formula  system  method  remark  electric quadrupole coupling constant C_Q of the O-17 nucleus [MHz]  asymmetry ηQ of the quadrupole coupling tensor
low-density amorphous InGaZnO4 (5.24 g/cm³)  O atom (bonded to 2 In and 1 Ga; 3.87 Å from the defect) at an O vacancy (charge +2; the missing O was bonded to 2 In and 2 Zn; nearest metals In at 2.4 Å, Zn at 2.4 Å, Zn at 2.5 Å, In at 2.7 Å and Ga at 3.4 Å)  r²SCAN  such values missed their lab check; a learned potential made the glass  3.00  0.36